Within one-shot HSE06 on r2SCAN+rVV10 orbitals and geometries, a freestanding HfO$_2$ membrane with ($\bar{1}$01) faces and 8 cation layers, derived from the monoclinic P21/c polymorph (after adsorption of 3 NH$_3$ per 35 Å² on each of the two surfaces) (remark: not checked against measurements; some molecules are loosely bound and turn easily; sensitive to the arrangement of H; the k-mesh can miss a band edge) is found to have an ionization energy averaged over both surfaces of 5.33 eV and a mean of the top- and bottom-surface EAs of 0.72 eV.
Within LAK on r2SCAN geometries, 4H-SiC (P63mc) with Cd on 1.56% of the C sites (7.6×10²⁰ cm⁻³) (periodic array of neutral dopants, site beside 4 Si (hexagonal), at the undoped r2SCAN lattice, site symmetry 3m, no spin-orbit coupling) (remark: not checked against measurements) is found to have a doping-induced shift of the lowest level of the split valence band edge (majority spin) of -0.109 eV, a spectral wt. (lowest VB-edge sublevel, maj. spin) of 87 %, a shift due to doping of the second-lowest majority-spin level arising from the splitting of the valence band maximum (VBM) of 1.818 eV and a spectral weight of the second-lowest VBM-derived level (majority spin) of 8 %.
Within GGA-PBEsol, Ge randomly substituted for Al in cubic nickel monoaluminide [Pm$\bar{3}$m] (concentration 24% on the aluminum sublattice, 11.8 per 100 sites overall) is found to have a density of 6.77 g/cm^3 and a relative volume difference from the pristine crystal with the same number of sites (uncertain by 0.5 percentage points or more) of 1.3 %.
BF$_3$ adsorbed at the bare (110) facet of InP (non-dissociative adsorption, θ = 0.68 nm⁻²) was studied in r2SCAN+rVV10 (remark: this method missed its lab check), where its binding energy to the surface (negative if bound) equals -0.85 eV.
An O atom (bonded to 1 In and 3 Zn; 2.82 Å from the defect) at an O vacancy holding one H (charge +1; as H on metal; the missing O was bonded to 2 In and 2 Zn; nearest metals Zn at 2.0 Å, Zn at 2.0 Å, In at 2.2 Å, In at 2.9 Å and Zn at 3.2 Å) in amorphous In-Zn oxide (In:Zn = 1:5) was studied in r²SCAN (remark: such values missed their lab check; a learned potential made the glass), where its ¹⁷O NMR quadrupolar coupling parameter C_Q equals -2.72 MHz and its asymmetry parameter η of the electric field gradient tensor equals 0.10.
F on O's site next to F on O's site in wurtzite BeO [P63mc] (in its lowest form at each charge) was studied in r²SCAN (remark: the pair may not be bound; not checked against measurements), where its transition level (2+/0) above E$_v$ equals 5.99 eV, its pressure derivative of the (+2/0) level position above the valence-band maximum equals 11 meV/GPa and its pressure coefficient of E$_C$ − ε(+2/0) equals 39 meV/GPa.
Sc on Hf's site next to interstitial H in HfZrO4 [Pc] (polar orthorhombic phase, Hf and Zr in alternate (001) planes, charge -1, spin 1/2, about C1 symmetry, nucleus: H with 1 O at 1.00 Å, 1 Sc at 2.36 Å and 1 Hf at 2.42 Å, part of the defect, 2.6 Å from the atom with the most spin) was studied in DD-PBE0 on HSE06 geometries (remark: this charge is never the stable one), where its ¹H Fermi contact coupling equals 7.61 MHz, its ¹H dipolar hyperfine coupling T (A∥ = a$_{iso}$ + 2T) equals 16.8 MHz and its atomic spin population (Voronoi partitioning) equals 0.193 electrons.
The Ir$_\text{Zn}$ defect in orthorhombic ordered Mg$_{0.5}$Zn$_{0.5}$O [Pmc2$_1$] (chemically ordered alloy) was studied in DD-RSH-CAM, where its shortest Ir–O bond length, q = +3 equals 1.82 Å, its Ir displacement from the ideal lattice site, charge state +3 equals 0.30 Å, its shortest Ir–O bond length, q = +2 equals 1.92 Å, its Ir displacement from the ideal lattice site, charge state +2 equals 0.32 Å, its shortest Ir–O bond length, q = +1 equals 2.05 Å and its Ir displacement from the ideal lattice site, charge state +1 equals 0.28 Å.
the reactant complex of the gas-phase ligand exchange Sn(N(CH3)2)4 + AlCl3 → Sn(N(CH3)2)3Cl + Al(N(CH3)2)Cl2 (spin multiplicity 1) was studied in r2SCAN-D4//ωB97X-D3(BJ) (remark: not checked against measurements), where its enthalpy change from the free reactants at 298 K equals -183.5 kJ/mol.
Within GGA-PBEsol, antipolar orthorhombic Pbca ZrO$_2$ with a praseodymium cation fraction of 12.5% and a compensating oxygen-vacancy concentration of 3.12% of O sites (cell and ions relaxed to zero stress, single Zr$_{28}$Pr$_4$O$_{62}$ SQS cell) (remark: not checked against measurements; the polar phase is strongly distorted) is found to have a total energy relative to the ferroelectric orthorhombic phase (Pca21) of 6.1 meV per formula unit.
Within ωB97M(2)//PBE0-D3(BJ), the gas-phase reaction CHCCHCCO → CHCCCCO + H is found to have a molar reaction enthalpy at 298 K of 347.8 kJ/mol.
intermediate 1 in the cleavage of the Si-Si bond of Si(OH)$_3$-SiH(SiH$_3$)$_2$, a cluster model of silicon, by F⁻ in water (3 further explicit waters, etchant at 1 mol/L, associative path; at this point: adduct) was studied in ωB97M-V/SMD//B3LYP-D4, where its Wiberg bond index of the Si–Si bond to the leaving group equals 0.83, its intrinsic atomic orbital (IAO) charge on the Si center equals 1.60 e, its IAO charge q(Si) of the leaving atom equals -0.10 e and its Wiberg bond index (WBI) for the new Si-F bond equals 0.43.